Calculated properties

[r2SCAN+rVV10] Rb3K3Te4Se2 in P-62m: average volume of rubidium atoms by Bader partitioning = 30.4 Å³, average volume of potassium atoms by Bader partitioning = 24.5 Å³, average volume of tellurium atoms by Bader partitioning = 55.5 Å³, average volume of selenium atoms by Bader partitioning = 44.1 Å³
[r²SCAN] La2Pt6As in C2/m: average volume of lanthanum atoms by Bader partitioning = 19.2 Å³, average volume of platinum atoms by Bader partitioning = 19.9 Å³, average volume of arsenic atoms by Bader partitioning = 15.2 Å³
[r²SCAN] La-Sc-Al compound LaSc5Al4 in P4/mmm: average volume of lanthanum atoms by Bader partitioning = 34.5 Å³, average volume of scandium atoms by Bader partitioning = 14.3 Å³, average volume of aluminum atoms by Bader partitioning = 27.2 Å³
[r²SCAN] CsUTaO6 (cesium uranium tantalum oxide) in Imma: average volume of cesium atoms by Bader partitioning = 39.4 Å³, average volume of uranium atoms by Bader partitioning = 14.2 Å³, average volume of tantalum atoms by Bader partitioning = 9.0 Å³, average volume of oxygen atoms by Bader partitioning = 15.8 Å³
[r²SCAN] Ta4W2Al3C3 (tantalum tungsten aluminum carbide) in C2/c: average volume of tantalum atoms by Bader partitioning = 14.7 Å³, average volume of tungsten atoms by Bader partitioning = 18.2 Å³, average volume of aluminum atoms by Bader partitioning = 13.7 Å³, average volume of carbon atoms by Bader partitioning = 10.0 Å³
[r²SCAN] Ra3Si6O12N2 in P-3: average volume of radium atoms by Bader partitioning = 28.2 Å³, average volume of silicon atoms by Bader partitioning = 2.9 Å³, average volume of oxygen atoms by Bader partitioning = 16.6 Å³, average volume of nitrogen atoms by Bader partitioning = 15.2 Å³
[r²SCAN] Hf-Ti-Cu compound HfTiCu in P4/mmm: average volume of hafnium atoms by Bader partitioning = 19.4 Å³, average volume of titanium atoms by Bader partitioning = 12.7 Å³, average volume of copper atoms by Bader partitioning = 18.5 Å³
[r²SCAN] Mg-Ag-In compound Mg3Ag4In in R-3m: average volume of magnesium atoms by Bader partitioning = 6.3 Å³, average volume of silver atoms by Bader partitioning = 26.7 Å³, average volume of indium atoms by Bader partitioning = 21.2 Å³
[r²SCAN] Ba-Mg-Zn compound Ba2MgZn2 in C2/c: average volume of barium atoms by Bader partitioning = 32.7 Å³, average volume of magnesium atoms by Bader partitioning = 25.1 Å³, average volume of zinc atoms by Bader partitioning = 36.2 Å³
[r²SCAN] Y2NiZn in Amm2: average volume of yttrium atoms by Bader partitioning = 17.9 Å³, average volume of nickel atoms by Bader partitioning = 25.9 Å³, average volume of zinc atoms by Bader partitioning = 25.2 Å³
[r²SCAN] YbBi2O4Br in P4/mmm: average volume of ytterbium atoms by Bader partitioning = 12.0 Å³, average volume of bismuth atoms by Bader partitioning = 20.1 Å³, average volume of oxygen atoms by Bader partitioning = 13.1 Å³, average volume of bromine atoms by Bader partitioning = 32.5 Å³
[r²SCAN] lithium calcium germanate (Li2CaGeO4) in I-42m: average volume of lithium atoms by Bader partitioning = 3.0 Å³, average volume of calcium atoms by Bader partitioning = 11.9 Å³, average volume of germanium atoms by Bader partitioning = 7.5 Å³, average volume of oxygen atoms by Bader partitioning = 15.3 Å³
[r²SCAN] AgMoO3F in P21/m: average volume of silver atoms by Bader partitioning = 17.2 Å³, average volume of molybdenum atoms by Bader partitioning = 9.3 Å³, average volume of oxygen atoms by Bader partitioning = 14.7 Å³, average volume of fluorine atoms by Bader partitioning = 13.1 Å³
[r²SCAN] Ca-Ag-Au compound Ca4Ag5Au2 in P2/m: average volume of calcium atoms by Bader partitioning = 14.5 Å³, average volume of silver atoms by Bader partitioning = 28.6 Å³, average volume of gold atoms by Bader partitioning = 29.7 Å³
[r²SCAN] Zr-Cu-Al compound ZrCu4Al2 in P2_1/m: average volume of zirconium atoms by Bader partitioning = 14.4 Å³, average volume of copper atoms by Bader partitioning = 16.6 Å³, average volume of aluminum atoms by Bader partitioning = 8.8 Å³
[r2SCAN+U] Cs2NaPuBr5 (cesium sodium plutonium bromide) in Cmc2_1: average volume of cesium atoms by Bader partitioning = 39.7 Å³, average volume of sodium atoms by Bader partitioning = 10.8 Å³, average volume of plutonium atoms by Bader partitioning = 26.3 Å³, average volume of bromine atoms by Bader partitioning = 45.8 Å³